With HSE, we obtain for V2AlC MAX phase ((11-20) biaxial strain, ε = -1.5%) a calculated band-gap energy of 0.00 eV. As measured, unstrained V2AlC (MAX phase, P63/mmc) has a band gap of 0 eV (a metal, no gap).
Calculations on CoPd2Al3 in P4/mmm with GGA-PBEsol yield an atomic volume of 13.2 Å3/atom.
With r²SCAN, we obtain for ordered Lu2Se2.5S0.5 in P-1 (keeping the Y4Se5S lattice) a min. optical phonon freq. at Γ (imag. as negative) of 50.60 cm^-1.
Calculations on ordered Mg0.75Hg0.25Se in Pm-3m with HSE yield an E_f of -1.05 eV atom⁻¹.